Mg2CdZn3Te6 [P3m1], +0.8% biaxial strain in the (0001) plane by DFT-PBEsol → softest optical mode frequency at q = 0 (negative if unstable) 20.89 cm^-1
BaCrNiAs2 [I-4m2], at 16 GPa by DFT-r2SCAN → softest optical mode frequency at q = 0 (negative if unstable) 124.9 cm^-1